Simulation summary

gas-phase dissociation YHEt2 → YEt2 + H / CCSD(T)//ωB97X-D3(BJ) (remark: not checked against measurements) / bond dissociation energy at 0 K 3.14 eV